First-principles data

[r²SCAN] Ni3Sc (210) (Pm-3m, #221): electron work function = 3.9 eV
[DD-RSH-CAM with spin-orbit coupling] wadeite-type HfK2Si3O9: computed DD-RSH-CAM minimum direct gap minus fundamental gap = 0.19 eV
[r²SCAN] TiNi2Rh (P4/mmm): G = 114 GPa, Young's modulus E = 292 GPa
[GGA-PBEsol] Au3Ag2 (P4/m, #83): mass density = 15.92 g/cm^3, E_hull (compound itself excluded from the hull) = 0 meV/atom, density of states at the Fermi energy = 0.25 per eV per atom
[r²SCAN] MnGa2S4 (manganese thiogallate) (I-4, #82): E_f = -0.9 eV per atom
[r²SCAN] CuCo3Dy3 (Cmcm, #63): E_f = -0.2 eV per atom
[r2SCAN+rVV10] In2Zn5Te8 (100) (I-4m2, #119): γ_surf = 0.4 J m-2
[r2SCAN+rVV10] BiSb3Se6 (Pmc21, #26): computed energy band gap = 1.1 eV